{"formula": "BaSiP₂O₈", "sg": "No. 12", "xc": "BEEF-vdW", "directionally averaged hole effective mass (harmonic mean) [m₀]": 2.051}
{"formula": "Na₂LaSbSe₄", "sg": "No. 10", "xc": "HSE06 hybrid DFT", "ΔEf [eV/atom]": -1.3}
{"formula": "ordered AlAs₀.₂₅Sb₀.₇₅", "sg": "No. 121", "xc": "revTPSS", "me* [m₀]": 0.23}
{"formula": "C₂H₁₂N₁₂O₄", "sg": "No. 15", "case": "at 2 GPa", "xc": "HSE06+D3", "distance from O to its farthest first-shell neighbor [Å]": 1.005, "volume strain εV [%]": -6.130}
{"formula": "Cs4PtO4", "sg": "C2/m", "case": "+3% biaxial strain in the (001) plane", "xc": "DFT (PBEsol)", "DOS near EF (about ±0.2 eV) [states/eV per atom]": 1.337, "E(ε) − E(0) [meV per atom]": 8.164, "average in-plane stress (tensile positive) [GPa]": 1.757}
{"formula": "LuTaN2", "sg": "P63/mmc", "xc": "PET-OMAD-S (machine-learned potential)", "remark": "without LO-TO splitting", "highest-frequency Γ mode without LO–TO splitting [cm^-1]": 662}
{"formula": "LaOs₄As₁₂", "sg": "No. 204", "case": "-1.6% uniaxial strain along [111]", "xc": "PET-OMat-S (machine-learned potential)", "cell volume per atom [A^3/atom]": 19}
{"formula": "Co2IrAl4", "sg": "R-3m", "case": "on the lattice of Co2NiAl4", "xc": "r2SCAN meta-GGA", "elastic stiffness coefficient c33 [GPa]": 354.9, "elastic stiffness coefficient c44 [GPa]": 96.84, "Poisson's ratio from the Hill-averaged bulk and shear moduli": 0.272, "longitudinal acoustic velocity (polycrystalline average) [km/s]": 6.781, "vt (polycrystal) [km/s]": 3.795, "Debye temperature ΘD from the average sound velocity [K]": 538.9}
{"formula": "Sn₃Ti₂SSe₉", "sg": "No. 156", "xc": "r2SCAN+rVV10", "density [g/cc]": 5.405, "mean distance to the closest neighbouring atom [Å]": 2.634, "cell length a [Å]": 3.715, "c-axis lattice parameter [Å]": 30.71, "average of the 6 shortest interatomic distances from the Ti site [Å]": 2.591}
{"formula": "CrPt6Pb", "sg": "P4/mmm", "xc": "DFT (PBEsol)", "cell length a [Å]": 3.957, "c-axis lattice parameter [Å]": 7.998, "density [g/cc]": 18.96, "mean distance to the closest neighbouring atom [Å]": 2.732}
{"formula": "BaCu₂InSe₃S", "sg": "No. 8", "case": "-3% uniaxial strain along [010]", "xc": "r2SCAN meta-GGA", "distance from Ba to its farthest first-shell neighbor [Å]": 3.452, "average transverse strain [%]": 1.348}
{"formula": "RbAuO2", "sg": "Cmcm", "xc": "DFT (PBEsol)", "remark": "doubtful", "ΔEf [eV/atom]": -0.8}
{"formula": "In₄B₃P₆Sb", "sg": "No. 160", "xc": "DFT (PBEsol)", "remark": "without LO-TO splitting", "highest-frequency Γ mode without LO–TO splitting [cm^-1]": 720}
{"formula": "Ba₄Bi₂S", "sg": "No. 139", "case": "at 1.5 GPa", "xc": "SG4", "calculated min. direct gap [eV]": 0.424}
{"formula": "La3YLu2O9", "sg": "P3m1", "case": "+0.5% uniaxial strain along [0001]", "xc": "HSE06 hybrid DFT", "calculated min. direct gap [eV]": 5.556, "E(ε) − E(0) [meV per atom]": 0.096, "uniaxial stress (tension positive) [GPa]": 0.580}
{"formula": "NiPt₂Cu₄", "sg": "No. 160", "xc": "SevenNet-0 (machine-learned potential)", "lowest zone-center optical phonon frequency (negative if imaginary) [cm^-1]": 19.69}